DFT results

Crystal	Symmetry	System	Theory	Remark	Result
CrV2MoO6	R3	-2.4% biaxial strain in the (0001) plane, other dimensions held	HSE06	doubtful	net magnetic moment 0.00 μB/atom
Ca2Co2CuO5	Amm2	-	PBEsol	-	density of states within about 0.2 eV of the Fermi level 0.710 states/eV per atom; spin polarisation near the Fermi level -57.61 %; largest spin moment on one atom 1.460 μB
SiS2	C2/m	-	B3LYP	-	computed band gap 2.28 eV
BaCaHf2O6	Fm-3m	-	r2SCAN	-	formation energy -3.56 eV/atom
Ni3AuSe	Pm-3m	-	PBEsol	-	lowest optical phonon at the zone centre (negative if imaginary) -161.7 cm⁻¹
MgCdZnHgTe4	Pmm2	-1% uniaxial strain along [010]	r2SCAN	-	volume 33.1 Å³/atom
Zr2CoGe2	C2/m	at 10 GPa	MACE-MPA-0 (machine-learned potential)	-	volume 16.0 Å³/atom
LiLuNiGe	F-43m	-	EV93	-	birefringence (extraordinary less ordinary index) 0.000